Calculated properties

In2Ga3As4Sb in Cm by PET-MAD-S 1.6 (machine-learned potential) -> formation energy per atom -0.4 eV per atom
hafnium zirconium titanium nitride (HfZrTi2N4) in Pmmm by r2SCAN+D3(BJ)-ATM (remark: doubtful: it includes the strain energy of another functional's geometry) -> formation energy per atom -1.9 eV per atom
LaIrH6 in R-3m by r2SCAN -> formation energy per atom -0.6 eV per atom
ZnHgSSe in R3m by PBEsol -> formation energy per atom -0.4 eV per atom
Ba2Pt3 intermetallic in R-3m by HSE06 -> formation energy per atom -0.8 eV per atom
Sn9Si in R3m by PET-OMat-S (machine-learned potential) -> formation energy per atom 0.1 eV per atom
KCd4Sb3 in P4/mmm by MS0 -> formation energy per atom -0.2 eV per atom
Al2BeSiAs4 in I-42m by r2SCAN -> formation energy per atom -0.4 eV per atom
Mo6B2Ge in P312 by r2SCAN -> formation energy per atom 0.2 eV per atom
HgZn2S3 in P63mc by optB88-vdW (remark: doubtful: it includes the strain energy of another functional's geometry) -> formation energy per atom -0.7 eV per atom
barium tantalum nitride (Ba3TaN3) in Cmcm by PBEsol -> formation energy per atom -0.9 eV per atom
gold indium antimonide (Au3InSb2) in I4/mmm by HSE06 (remark: doubtful: it includes the strain energy of another functional's geometry) -> formation energy per atom -0.1 eV per atom
titanium vanadium silicide (TiVSi2) in Pmc21 by optB86b-vdW (remark: doubtful: it includes the strain energy of another functional's geometry) -> formation energy per atom -0.6 eV per atom
copper aluminum tin sulfide (CuAlSnS4) in I-4 by PBEsol -> formation energy per atom -0.6 eV per atom
RbScGeCl6 in P312 by PBEsol -> formation energy per atom -1.7 eV per atom
Ba2Sr2Cu in P4/mmm by LDA -> formation energy per atom 0.0 eV per atom
hafnium titanium platinum phosphide (HfTi2Pt4P4) in I-42m by PET-MAD-S 1.6 (machine-learned potential) -> formation energy per atom -0.9 eV per atom
yttrium scandium indium nitride (YSc2InN4) in P4/mmm by PBEsol -> formation energy per atom -1.4 eV per atom
LaSeF (lanthanum fluoride selenide) in P63mc by SevenNet-0 (machine-learned potential) -> formation energy per atom -2.9 eV per atom
strontium calcium magnesium sulfide (SrCaMgS3) in C2/c by MACE-MPA-0+D3(BJ) (machine-learned potential) -> formation energy per atom -2.0 eV per atom
Co7Al intermetallic in Fm-3m by PBEsol -> formation energy per atom -0.1 eV per atom
ordered Al0.5In1.5O3 in R3 by SevenNet-0 (machine-learned potential) -> formation energy per atom -1.9 eV per atom
cesium lutetium oxide (CsLuO2) in P63/mmc by WC (remark: doubtful: it includes the strain energy of another functional's geometry) -> formation energy per atom -2.9 eV per atom
SnSiGe2 in P3m1 by HSE06 -> formation energy per atom 0.1 eV per atom